Calculated properties

rutile SnO2 in P42/mnm, N on O's site next to Nb on Sn's site, charge 0, Cs symmetry | DFT-r2SCAN | N-Nb bond distance at the defect site: 1.863 Å | total spin magnetic moment: 0 Bohr magnetons